Simulation summary

compound & space group & system & method & remark & result & observed \\
\hline
K$_3$PdMnO$_4$ & Cmcm, #63 & - & r²SCAN & - & largest local spin magnetic moment μ$_{spin}$ 3.600 μ_B & - \\
ordered Si$_{0.5}$Sn$_{0.5}$ & P3m1, #156 & - & SevenNet-0 (machine-learned potential) & without LO-TO splitting & maximum zone-center phonon frequency (no LO-TO splitting) 403 cm⁻¹ & - \\
CdCl2-type nickel dichloride & R-3m, #166 & - & vdW-DF-C09 & doubtful & average electron effective mass 1.53 m0 & - \\
K$_2$NiO$_2$ & I4/mmm, #139 & - & r²SCAN & - & magnetic moment 0.40 μB/atom & - \\
VPtNi & Imm2, #44 & - & GGA-PBEsol & - & formation enthalpy -0.46 eV per atom & - \\
CdHgZnTe$_3$ & Imm2, #44 & - & GGA-PBEsol & - & atomic volume 32.1 Å^3/atom & - \\
LaScAl$_2$O$_6$ & I-42m, #121 & - & GGA-PBEsol & - & average electron effective mass 1.32 m0 & - \\
WSeTe & - & atomically thin sheet & HSE & - & theoretical lowest direct band-gap energy E$_{dir}$ 1.949 eV & - \\
TaSbO$_5$ & P2/m, #10 & - & r²SCAN & - & atomic volume 12.2 Å^3/atom & - \\
PbSrSb$_4$O$_{12}$ & P-31m, #162 & - & GGA-PBEsol & doubtful & directionally averaged hole effective mass (harmonic mean) 2.562 m0 & - \\
IrMn & P4/mmm, #123 & under uniaxial strain of -1.5% in the [110] direction & GGA-PBEsol & doubtful & magnetic moment 0.48 μB/atom & - \\
ScTaO4 & Cmmm & - & GGA-PBE & - & density ρ 6.580 g/cm³; average nearest-neighbour interatomic distance 2.013 angstrom; a 6.720 angstrom; unit-cell parameter b 6.940 angstrom; c-axis length 3.137 angstrom; mean distance between the scandium site and the 6 closest atoms 2.122 angstrom & - \\
NbW2Mo3S6Se6 & P-62m & -3% uniaxial strain along [0001] & rev-vdW-DF2 & - & atomic volume 18.8 Å^3/atom & - \\
KLiSe & P4/nmm, #129 & under uniaxial strain of +0.8% in the [100] direction & GGA-PBEsol & without LO-TO splitting & maximum zone-center phonon frequency (no LO-TO splitting) 369 cm⁻¹ & - \\
HfTi$_5$N$_6$ & C2/m, #12 & under uniaxial strain of -1.6% in the [100] direction & GGA-PBEsol & - & atomic volume 9.6 Å^3/atom & - \\
SnGe$_3$Si$_2$N$_8$ & Pm, #6 & +1% equibiaxial strain in (001) & PET-OMat-S (machine-learned potential) & - & atomic volume 12.7 Å^3/atom & - \\
WMo3O12 & Pm & - & r²SCAN+rVV10 & - & theoretical energy gap 1.89 eV & - \\
YScGaN3 & Imm2 & - & PBEsol0 & - & theoretical lowest direct band-gap energy E$_{dir}$ 3.332 eV & - \\
LaLuO3 & P3m1 & +0.8% uniaxial strain along [0001] & PBE+D3(BJ) & - & total energy per atom referenced to zero strain 0.329 meV/atom; applied uniaxial stress (σ > 0 for tension) 0.901 GPa & - \\
Pb$_2$ZrTiO$_6$ (lead zirconate titanate 50/50) & P4/mmm, #123 & - & GGA-PBEsol & - & atomic volume 13.1 Å^3/atom & - \\
Sn$_2$HfS$_6$ & P-3m1, #164 & - & GLLB-SC & - & theoretical lowest direct band-gap energy E$_{dir}$ 2.745 eV & - \\
YInF6 & P4/mmm & +1.5% biaxial strain in the (110) plane & DFT-LDA & - & atomic volume 18.8 Å^3/atom & - \\
YMnNi & Pnma & - & GGA-PBE & - & largest local spin magnetic moment μ$_{spin}$ 3.380 μ_B & - \\
CdZn$_3$S$_2$Se$_2$ & P3m1, #156 & - & GGA-PBE & - & a 4.015 angstrom; c-axis length 13.32 angstrom; density ρ 4.740 g/cm³; average nearest-neighbour interatomic distance 2.441 angstrom; minimum first-shell distance around Cd 2.548 angstrom; longest center-to-vertex distance in the Cd coordination polyhedron 2.602 angstrom & - \\
Ta$_4$RuS$_8$ & P-3m1, #164 & -1.5% equibiaxial strain in (0001) & LDA (VWN) & - & DOS within ~0.4 eV of E$_F$ 0.524 states/eV per atom & - \\
W$_3$AlC$_2$ & P6$_3$/mmc, #194 & +0.75% equibiaxial strain in (0001) & MACE-MPA-0 (machine-learned potential) & - & total energy per atom referenced to zero strain 1.587 meV/atom; mean in-plane normal stress in the tension-positive convention 2.737 GPa & - \\
Re2SSe3 & - & sheet & DFT-LDA & doubtful & work function 4.39 eV & - \\
Pt3PdSi2 & Amm2 & - & GGA-PBEsol & - & longest center-to-vertex distance in the Pd coordination polyhedron 2.860 angstrom & - \\
TaS$_2$ (tantalum disulphide) & - & atomically thin sheet, +4% in-plane biaxial strain & GGA-PBE & - & DOS within ~0.2 eV of E$_F$ 0.856 states/eV per atom; total energy per atom referenced to zero strain 47.07 meV/atom; avg. in-plane σ$_{2D}$ (tension > 0) 5.384 N/m & - \\
wurtzite CdS & P63mc & - & r²SCAN+D3(BJ) & - & theoretical energy gap 1.64 eV & band gap = 2.45 eV (wurtzite, direct) \\
Cd$_4$SSe$_2$Te & P3m1, #156 & -1% equibiaxial strain in (0001) & Stillinger-Weber (force field) & without LO-TO splitting & maximum zone-center phonon frequency (no LO-TO splitting) 356 cm⁻¹ & - \\
SnMgO2 & - & sheet, -2% biaxial strain in its plane & r²SCAN & - & E$_{vac}$ − E$_{CBM}$ 2.97 eV & - \\